First-principles data

## AlTi4GeC2 in P-6m2
HSE06 hybrid DFT results
cell volume per atom: 13.4 Å^3/atom

## Al4CuCoRh2 in R-3m
PET-OMat-S (machine-learned potential) results
cell volume per atom: 13.1 Å^3/atom

## CdIr7 in Fm-3m
GFN1-xTB (tight binding) results
cell volume per atom: 15.5 Å^3/atom

## ordered AgInSe1.25S0.75 in P1, biaxially strained by -2% in the (001) plane
PET-OMat-S (machine-learned potential) results
cell volume per atom: 27.0 Å^3/atom

## NbRu3O8 in C2/m, at 10 GPa
WC results
cell volume per atom: 10.4 Å^3/atom

## Ga2In4Sb3As3 in P-4m2
r²SCANh results
cell volume per atom: 29.3 Å^3/atom

## Ba4Zr3Se10 in I4/mmm
r2SCAN meta-GGA results
cell volume per atom: 30.1 Å^3/atom

## GaZnCo2Ir2Ti2 in P-4m2
r²SCAN+rVV10 results
cell volume per atom: 13.3 Å^3/atom